Calculated properties

Within rVV10, W2O2Cl3F3 [Pm] (remark: doubtful: the cell and its end members may not have kept one structure) is found to have an energy of mixing from WOF3 and WOCl3 in the Cmcm structure of -36.36 meV/atom.